Computed values

Br2 Co1 Pd5, atomically thin sheet by PBE → magnetic moment per atom 0.53 μ_B/atom